crystal	case	method	remark	result
amorphous SiO₂ surface with 4.1 OH groups per nm²	band of the twist of CH2 bonded to C and N (the lower in wavenumber of 2 such; one mode per cell) at the reacting site after the step O-H* + SiMe3(NEt2) → O-SiMe2(NEt2)* + CH4, A_cell = 1.5 nm²	PBEsol	not checked against measurements; one small patch, and a learned potential made the glass; the product may have lower forms	IIR per cell (E ⊥ surface) 0.1 km/mol
Si(001)-(2×1):H surface (termination intact outside the sites involved)	band of the rock of SiH3 bonded to Si (2 modes per cell) at the reacting site after the step Si2H6(g) → SiH3* + SiH3* (at the two atoms of one dimer (bare Si and bare C)), A_cell = 2.4 nm²	PBEsol	not checked against measurements; the product may have lower forms; rough, from few k-points	absolute IR intensity A per cell (E ∥ surface, both directions summed) 0.5 km/mol